Calculated properties

Q: What does PBEsol at r²SCAN's lattice give for the (Zr_Si + N_O) complex in low quartz (SiO₂) (C1 geometry, q = +2)?
A: The N–O bond length at the defect is 1.322 Å.